crystal & space group & theory & incompressibility [GPa] \\
\hline
Sc₂Au & Pnma, orthorhombic & DFT-LDA & 96 \\